Computed values

- thermal ALD of Mo on Mo(110) from Mo(PhEt)2, then O2, then CH3OH, doses: 10 Pa for 2 s then 100 Pa for 10 s then 100 Pa for 10 s, with 5 s purges, PhEt: ethylbenzene: a mean-field microkinetic model on optB88-vdW//rev-vdW-DF2 (worse than guessing on published processes) (remark: this model missed its lab check; the model has no sink for the precursor's carbon, so any that stays limits growth; saturation is unsure, as dense layers rebuild the surface; no growth of Mo, with solid MoO2 favoured; that may be false, as this functional puts deposition too far uphill; a gap in growth may be false, as a full layer can jam in the model) net number of Mo atoms deposited per unit area per cycle at 300 °C 0.047 atoms/nm²